{"compound": "h-boron nitride", "space_group": "No. 194", "system": "C replacing B next to Si replacing B, charge +1, S = 1/2, close to C1 site symmetry, experimental lattice parameters", "method": "DD-PBE0 on HSE06 geometries", "total spin-up minus spin-down population of the B atoms [electrons]": 0.08, "total spin-up minus spin-down population of the C atoms [electrons]": 0.03, "total spin-up minus spin-down population of the N atoms [electrons]": 0.32, "total spin-up minus spin-down population of the Si atoms [electrons]": 0.57}
{"compound": "4H-carborundum", "system": "B replacing Si next to Sc replacing Si, 4H host, one h and one k site of the Si sublattice, -1 charge state, spin-1/2, near-Cs symmetry", "method": "r2SCAN on HSE06 geometries", "total spin-up minus spin-down population of the B atoms [electrons]": -0.01, "total spin-up minus spin-down population of the C atoms [electrons]": 0.87, "total spin-up minus spin-down population of the Sc atoms [electrons]": 0.11, "total spin-up minus spin-down population of the Si atoms [electrons]": 0.03}
{"compound": "magnesium monoxide (MgO)", "system": "B replacing Mg next to N replacing O, q = +1, S = 1/2, approximate Cs symmetry", "method": "HSE06 hybrid DFT", "remark": "this charge is never the stable one", "total spin-up minus spin-down population of the B atoms [electrons]": -0.01, "total spin-up minus spin-down population of the Mg atoms [electrons]": 0.03, "total spin-up minus spin-down population of the N atoms [electrons]": 0.76, "total spin-up minus spin-down population of the O atoms [electrons]": 0.22}